Calculated properties

| formula | space group | case | method | remark | result |
|---|---|---|---|---|---|
| MnCo₂Al | - | (110) slab, thickness of about 10 Å, with substitution of the outermost Al by Si | PBEsol | - | magnetic moment 1.1 μB/atom |
| Cu2FeSnS4 | I-42m | (100) surface, 10.8 Å film | HSE06 | not the ground state; doubtful: it includes the strain energy of another functional's geometry | surface energy 0.9 J/m2 |
| Nb₈Pt | I4/mmm | - | PBEsol | - | elastic constant C33 284.8 GPa; elastic constant C44 52.48 GPa; Poisson's ratio (Hill average) 0.362; longitudinal speed of sound in a polycrystal 5.293 km/s; transverse speed of sound in a polycrystal 2.460 km/s; elastic Debye temperature 319.4 K |
| MgCdZnO₃ | P6₃mc | neutral Zn_Mg center, 48-atom supercell, elemental reference states | HSE06 | doubtful: it includes the strain energy of another functional's geometry | formation energy 2.4 eV |
| Mg4SeTe3 | Amm2 | - | r2SCAN | - | bulk modulus 40 GPa |
| CoNiCr₄S₈ | I4̄m2 | neutral Hᵢ center, 28 atoms per supercell | HSE06 | doubtful | net spin moment of the cell 15 μB; largest spin moment on one atom 2.932 μB |
| Yb₃Pt₄ | R3̄ | neutral V_Pt center (site 1 of 3), 28-atom host supercell, Yb-rich regime | TPSS | doubtful: it includes the strain energy of another functional's geometry | formation energy -0.3 eV |
| Mg₂ZnN₂(100) | C2/m | 9.3-Å-thick slab | PBEsol | - | surface energy 1.2 J/m2 |
| BaCaGa(101) | P4/nmm | 17.2-Å-thick slab | vdW-DF3-opt2 | - | work function 2.6 eV |
| Mg₂GeSe₄ | Fd3̄m | - | PBEsol+D3 | doubtful: it includes the strain energy of another functional's geometry | formation energy -0.8 eV/atom |
| ordered In₀.₂Ga₀.₄Al₀.₄N | I4mm | - | DD-r2SCANH+SOC | - | calculated widest gap near the Fermi level 1.869 eV; calculated gap between filled and empty levels 1.869 eV |
| CaIr₄Si₂ | P4₂/mnm | - | HSE06 | - | density of states within about 0.4 eV of the Fermi level 0.366 states/eV per atom |
| NaBa₄B₃N₆ | Im3̄m | neutral Nᵢ center, 28-atom supercell, elemental reference states | SevenNet-l3i5 (machine-learned potential) | - | formation energy 1.8 eV |
| SrSnS2 | Cm | (010) surface, 11.7 Å film | PBEsol | - | electron affinity 2.6 eV |
| YWN₃ | P2₁/m | Sr_Y center, on 1 of 8 sublattice sites | r2SCAN | doubtful: the cells may differ in a second way, such as a distortion that only some of them made, so their differences needn't come from the stated change | mean distance from the doped site to its 6 nearest neighbours 2.612 Å; change in volume per atom 1.516 % |
| ordered Hf₀.₅Zr₀.₅O₂ | Pmn2₁ | - | MACE-MPA-0 (machine-learned potential) | - | formation energy -3.5 eV/atom |